Computed values

Sr2CaLaTe4 (space group P2/m) by r2SCAN+rVV10 -> mean atoms-in-molecules (AIM) charge on Sr 1.44 e, mean atoms-in-molecules (AIM) charge on Ca 1.46 e, mean atoms-in-molecules (AIM) charge on La 1.61 e, mean atoms-in-molecules (AIM) charge on Te -1.49 e